Computed values

- Ta11Mo [Immm]: r²SCAN density 16.20 g/cm³, mean distance to the nearest neighbour 2.819 Å, lattice constant a 4.643 Å, lattice constant b 6.588 Å, lattice constant c 13.98 Å, mean distance from the Ta site to its first shell of neighbours 2.946 Å
- WSn2O6 [P4_2/mnm]: r²SCAN density 7.838 g/cm³, mean distance to the nearest neighbour 2.011 Å, lattice constant a 4.717 Å, lattice constant c 9.850 Å, mean distance from the W site to its 6 nearest neighbours 1.994 Å
- IrCu2Te6 [P-31m]: r²SCAN density 8.285 g/cm³, mean distance to the nearest neighbour 2.660 Å, lattice constant a 6.931 Å, lattice constant c 5.227 Å, mean distance from the Ir site to its 6 nearest neighbours 2.642 Å
- calcium hydride [P4_2/mnm]: r²SCAN density 1.482 g/cm³, mean distance to the nearest neighbour 2.241 Å, lattice constant a 5.081 Å, lattice constant c 3.654 Å, mean distance from the Ca site to its 6 nearest neighbours 2.262 Å; vs observed: CaH2 (Pnma): density 1.9 g/cm³ (298 K)
- GeSnO2I2 [P4mm]: r²SCAN+rVV10 density 5.987 g/cm³, mean distance to the nearest neighbour 2.570 Å, lattice constant a 3.700 Å, lattice constant c 9.666 Å, mean distance from the I site to its first shell of neighbours 3.726 Å
- Pd7Ge [Fm-3m], -1.2% biaxial strain in the (001) plane: r²SCAN density 11.46 g/cm³, mean distance to the nearest neighbour 2.728 Å, shortest distance from Ge to its first shell of neighbours 2.728 Å, longest distance from Ge to its first shell of neighbours 2.771 Å, strain normal to the (001) plane 1.915 %
- TiVS2Se2 [P-3m1]: rVV10 density 4.413 g/cm³, mean distance to the nearest neighbour 2.484 Å, lattice constant a 3.426 Å, lattice constant c 11.88 Å, mean distance from the Ti site to its 6 nearest neighbours 2.443 Å
- TaVO5 [Pmc2_1]: r²SCAN density 4.804 g/cm³, mean distance to the nearest neighbour 1.773 Å, lattice constant a 3.398 Å, lattice constant b 11.94 Å, lattice constant c 5.315 Å, mean distance from the V site to its 5 nearest neighbours 1.830 Å
- Cr5W2 [I4/mmm]: r²SCAN density 11.72 g/cm³, mean distance to the nearest neighbour 2.515 Å, lattice constant a 2.931 Å, lattice constant c 20.70 Å, mean distance from the Cr site to its first shell of neighbours 2.614 Å
- CaAl2 [R-3m]: r²SCAN density 2.095 g/cm³, mean distance to the nearest neighbour 2.888 Å, lattice constant a 3.595 Å, lattice constant c 19.97 Å, mean distance from the Al site to its 7 nearest neighbours 3.057 Å; vs observed: CaAl2 (Fd-3m): density 2.405 g/cm³ (X-ray density)
- Hg4SnS5 [R-3m]: r²SCAN density 8.283 g/cm³, mean distance to the nearest neighbour 2.728 Å, lattice constant a 3.950 Å, lattice constant c 48.13 Å, mean distance from the Hg site to its 6 nearest neighbours 2.799 Å
- dibarium trisilicate [C2/m]: HSE density 4.570 g/cm³, mean distance to the nearest neighbour 1.765 Å, lattice constant a 12.08 Å, lattice constant b 6.612 Å, lattice constant c 4.736 Å, β of the conventional cell 110.7 °; vs observed: Ba2Si3O8 (P21/c): density 3.93 g/cm³
- CrMoP8 [C2]: r²SCAN density 4.203 g/cm³, mean distance to the nearest neighbour 2.228 Å, lattice constant a 5.262 Å, lattice constant b 10.96 Å, lattice constant c 5.801 Å, β of the conventional cell 110.7 °
- Na2H4InO4F [P4/nmm]: HSE density 2.709 g/cm³, mean distance to the nearest neighbour 1.360 Å, lattice constant a 7.875 Å, lattice constant c 4.899 Å, mean distance from the F site to its 4 nearest neighbours 1.727 Å
- Yb4SiSe3 [P2/c]: r²SCAN density 8.022 g/cm³, mean distance to the nearest neighbour 2.888 Å, lattice constant a 7.241 Å, lattice constant b 8.246 Å, lattice constant c 7.031 Å, β of the conventional cell 109.3 °
- YbLa2O4I [P4/mmm]: r²SCAN density 6.707 g/cm³, mean distance to the nearest neighbour 2.482 Å, lattice constant a 4.100 Å, lattice constant c 9.453 Å, mean distance from the La site to its 4 nearest neighbours 2.272 Å
- ZrNbPt2Pd4 [P4/mmm]: r²SCAN density 13.14 g/cm³, mean distance to the nearest neighbour 2.773 Å, lattice constant a 5.583 Å, lattice constant c 4.055 Å, mean distance from the Nb site to its 12 nearest neighbours 2.805 Å
- ZnCoC4N4Se4 [I-4]: GGA-PBEsol density 3.059 g/cm³, mean distance to the nearest neighbour 1.496 Å, lattice constant a 10.99 Å, lattice constant c 4.888 Å, mean distance from the Zn site to its 4 nearest neighbours 2.472 Å
- Hf4Fe3Rh [P4/mmm]: GGA-PBEsol density 13.26 g/cm³, mean distance to the nearest neighbour 2.693 Å, lattice constant a 3.130 Å, lattice constant c 12.58 Å, mean distance from the Rh site to its 14 nearest neighbours 2.934 Å
- In6WO12 [R-3]: r²SCAN density 7.506 g/cm³, mean distance to the nearest neighbour 2.024 Å, lattice constant a 9.536 Å, lattice constant c 8.973 Å, mean distance from the In site to its 6 nearest neighbours 2.199 Å; vs observed: a = 9.48, c = 8.941 Å (rhombohedral, powder, X-ray diffraction)
- Gd2Mn2O7 [C2/m]: GGA-PBEsol density 5.618 g/cm³, mean distance to the nearest neighbour 1.856 Å, lattice constant a 7.148 Å, lattice constant b 9.030 Å, lattice constant c 5.013 Å, β of the conventional cell 101.5 °
- MnPt3 [P4/mmm]: GGA-PBEsol (remark: not the ground state) density 18.34 g/cm³, mean distance to the nearest neighbour 2.674 Å, lattice constant a 2.763 Å, lattice constant c 7.592 Å, mean distance from the Mn site to its 12 nearest neighbours 2.684 Å
- Au3AgBi2In2 [Cm]: GGA-PBEsol density 12.24 g/cm³, mean distance to the nearest neighbour 2.806 Å, lattice constant a 9.117 Å, lattice constant b 9.656 Å, lattice constant c 9.387 Å, β of the conventional cell 117.9 °
- copper zinc germanium sulfide [Aem2]: GGA-PBEsol density 4.480 g/cm³, mean distance to the nearest neighbour 2.261 Å, lattice constant a 7.456 Å, lattice constant b 7.463 Å, lattice constant c 10.48 Å; vs observed: Cu2ZnGeS4 (tetragonal): density 4.3561 g/cm³ (from lattice parameters, X-ray)